amorphous gallium zinc oxide with an atomic Ga:Zn ratio of 1:5, Zn atom (bonded to 4 O; 1.55 Å from the defect) at an O vacancy (charge +2; the missing O was bonded to 4 Zn; nearest metals Zn at 1.6 Å, Zn at 1.9 Å, Zn at 2.2 Å, Zn at 2.5 Å and Zn at 3.1 Å) / r2SCAN meta-GGA (remark: not checked against measurements; a learned potential made the glass; includes a lasting rearrangement of the glass; without the cell's charged background, about 0.2 eV higher per unit of positive charge; with the core hole its sign may differ) / initial-state Zn 1s core-level shift (CLS) from the mean Zn binding energy in the defect-free film 0.74 eV / Zn 1s BE shift (initial state only, same atom, defective minus pristine) 0.37 eV